Simulation summary

tetragonal Pd₃Ta₂ [I4/mmm] was studied in r2SCAN+SOC (remark: doubtful: it includes the strain energy of another functional's geometry), where its E_form equals -0.31 eV per atom.
hexagonal PtBaTe [P6₃/mmc] was studied in SevenNet-l3i5 (machine-learned potential), where its lowest ω_opt(Γ) (< 0 if imaginary) equals 33.88 cm⁻¹.
A neutral Va_Lu center in cubic Ru₇Lu₄Ge₆ [Im3̄m] (cell size N_atoms = 34) was studied in r2SCAN+SOC, where its average DOS within approximately ±0.4 eV of the Fermi level equals 0.750 states/eV per atom.
Within r²SCAN, a Si_P center (site 2 of 2) in rhombohedral B₇N₅P₂ [R3m] (12.5% Si substitution) (remark: doubtful: the k-mesh, or the interpolation on it, may be too coarse) is found to have a unit cell dimension a of 2.720 Å, a lattice parameter c of 48.45 Å, a ⟨d⟩ from the doped site to its 4 NNs of 1.912 Å and a lattice volume change on a per-atom basis of -0.495 %.
A neutral Va_Fe center (site 3 of 3) in orthorhombic Fe₁₂Zr [Immm] (cell size N_atoms = 26) was studied in HISS, where its net μ_spin per cell equals 62.09 Bohr magnetons and its maximum local spin moment equals 3.178 Bohr magnetons.
Within SCAN+rVV10, a (101̄0)-oriented surface of hexagonal PtY₃Mg₃Si₂ [P6̄2m] (film 12.4 angstroms in thickness) is found to have a calculated bandgap energy of 0.00 eV.
Na3H2I [Immm] was studied in MACE-MPA-0 (machine-learned potential) (remark: without LO-TO splitting), where its highest-frequency Γ mode without LO–TO splitting equals 785 cm⁻¹.
A (100)-oriented surface of monoclinic NbTiSi₄ [C2/m] (film 6.8 angstroms in thickness) was studied in r2SCAN+SOC (remark: doubtful: it includes the strain energy of another functional's geometry), where its E_surf equals 1.63 J/m2.
A (100)-oriented surface of tetragonal Cs₂TeCl₄Br₂ [I4/mmm] (film 3.8 angstroms in thickness) was studied in HISS, where its calculated smallest direct gap equals 3.796 eV.
Within r²SCAN, a (100)-oriented surface of tetragonal In₂ZnRh₂ [P4/mbm] (film 13.0 angstroms in thickness) is found to have an avg. NN distance r_NN of 2.565 Å, a film thickness (nucleus to nucleus) of 11.89 Å and a min. internuclear distance of 2.452 Å.
Within r²SCAN, a (110)-oriented surface of cubic GaCuPdIr [F4̄3m] (film 6.3 angstroms in thickness) is found to have an E_surf of 1.78 J/m2.
A neutral Va_O center (site 2 of 7) in monoclinic Zn₆MgO₇ [Cm] (28-atom cell, chemical potentials of the pure elements) was studied in HSE06, where its ΔE_f equals 4.46 eV.